At the r2SCAN on HSE06 geometries level, Pd_Zn in zinc oxide (charge +1, spin 3/2, about C3v symmetry, nucleus: Zn with 4 O at 1.95 to 2.01 Å, 3.3 Å from the atom with the most spin, mean of 6 alike) shows a quadrupole coupling constant of ⁶⁷Zn of 10.1 MHz and a spin density integrated over the atom's Voronoi cell of 0.009 electrons.